With HSE, we obtain for monoclinic Li2BaCaSbAs in C2/m, no. 12 a density of 4.179 g/cm³, a mean distance to the nearest neighbour of 2.878 Å, a lattice constant a of 18.15 Å, a lattice constant b of 4.682 Å, a lattice constant c of 8.112 Å and a β of the conventional cell of 116.5 °.
With GGA-PBEsol, we obtain for orthorhombic Fe4ZnGa3Al4 in Imm2, no. 44 a density of 6.720 g/cm³, a mean distance to the nearest neighbour of 2.451 Å, a lattice constant a of 4.218 Å, a lattice constant b of 8.421 Å, a lattice constant c of 8.431 Å and a mean distance from Ga to its 14 nearest neighbours of 2.715 Å.
Calculations on PtCd3 in P4/mmm with r²SCAN yield a density of 11.46 g/cm³, a mean distance to the nearest neighbour of 2.900 Å, a lattice constant a of 3.096 Å, a lattice constant c of 8.050 Å and a mean distance from the Cd site to its 12 nearest neighbours of 3.049 Å.
With r²SCAN, we obtain for orthorhombic AlZrZnSn in Pmmm, no. 47 a density of 6.738 g/cm³, a mean distance to the nearest neighbour of 2.913 Å, a lattice constant a of 4.113 Å, a lattice constant b of 4.127 Å, a lattice constant c of 4.389 Å and a mean distance from the Al site to its 12 nearest neighbours of 2.978 Å.